First-principles data

Formula & Case & Functional & Remark & Desorption energy (E_des) of the etch product [eV] \\
\hline
MgCl2(10-14) slab & reaction Mg(CNCH3)2* + 2 Cl* → Mg vacancy + MgCl2(CNCH3)2(g) at a top Mg atom (originally bonded to 5 Cl), simulation cell with a 1.56 nm² cross-section parallel to the surface & RPBE//r²SCAN+rVV10 & not checked against measurements; a state may be metastable & 0.84 \\
SnF4(001) slab & reaction Sn(N2H4)* + 4 F* → Sn vacancy + SnF4(N2H4)(g) at a top Sn atom (originally bonded to 6 F), simulation cell with a 1.65 nm² cross-section parallel to the surface & ωB97M-V//r²SCAN+rVV10 & not checked against measurements & 4.58 \\
fluorinated alpha-Al2O3(0001), 10.2 F/nm² & reaction Al(OiPr)3* → Al vacancy + Al(OiPr)3(g) at a top Al atom (originally bonded to 3 F and 3 O), after surface restructuring, in a cell of 1.37 nm² & RPBE//r²SCAN+rVV10 & not checked against measurements; the surface has many rebuilt forms, and lower ones may exist & 3.46 \\
Cu2O(111) at zero adsorbate coverage & reaction CuCl(CO)2* + H* (on O) → Cu vacancy holding 1 H + CuCl(CO)2(g) at a top Cu atom (originally bonded to 1 O), simulation cell with a 1.24 nm² cross-section parallel to the surface & HSE06-D3(BJ)//r²SCAN+rVV10 & not checked against measurements; a state may be metastable; its electronic state is in doubt & 2.93 \\
HfF4(100) with a single extra HfF4 formula unit & reaction Hf(HCOO)2* + 2 F* → HfF2(HCOO)2(g) at the added Hf atom (originally bonded to 6 F), simulation cell with a 1.52 nm² cross-section parallel to the surface & rev-vdW-DF2//r²SCAN+rVV10 & not checked against measurements & 2.64 \\
fluorine-terminated rutile SnO2(110) at 9.3 F nm⁻² & reaction Sn(PMe3)* + 4 F* → Sn vacancy + SnF4(PMe3)(g) at a top Sn atom (originally bonded to 5 O and 1 F), simulation cell with a 1.29 nm² cross-section parallel to the surface & ωB97M-V//r²SCAN+rVV10 & not checked against measurements; a state may be metastable; sensitive to the slab's thickness & 5.04 \\
NiF2(110) slab & reaction Ni(TMEDA)* + 2 F* → Ni vacancy + NiF2(TMEDA)(g) (TMEDA = tetramethylethylenediamine) at a top Ni atom (originally bonded to 5 F), simulation cell with a 1.20 nm² cross-section parallel to the surface & HSE06-D3(BJ)//r²SCAN+rVV10 & not checked against measurements; another spin state is close in energy & 5.68 \\
HfO2(-111) (monoclinic, chlorinated surface, 9.2 Cl/nm²) & reaction Hf(SCH3)4* → Hf vacancy + Hf(SCH3)4(g) at a top Hf atom (originally bonded to 4 O and 3 Cl), simulation cell with a 1.31 nm² cross-section parallel to the surface & ωB97M-V//r²SCAN+rVV10 & not checked against measurements; includes the strain of a crowded layer; may include a rearrangement of the surface & 3.25 \\